Calculated properties

Crystal & System & Method & Remark & Quadrupole coupling C_Q of ¹¹⁵In [MHz] \\
\hline
amorphous form of InGaZnO$_4$ & In atom (bonded to 5 O; 3.13 Å from the defect) at interstitial H (charge -1; as H on metal; nearest metals Ga at 1.8 Å, In at 1.9 Å, Ga at 2.7 Å, Zn at 3.0 Å and In at 3.1 Å) & HSE06 on r2SCAN geometries & such values missed their lab check, which had only other elements; a learned potential made the glass; usually not the lowest form at this charge & -200 \\